Calculated properties

- 4H-ZnS (P63mc): AM05 theoretical largest Eg near the Fermi energy 2.255 eV, theoretical energy separation between the highest filled and lowest empty states 2.255 eV; vs lab value: band gap = 3.85 eV (4H)
- Ca2Pb3SnSb2 (P-4m2): DFT-PBE DOS within ~0.4 eV of EF 0.542 states/eV per atom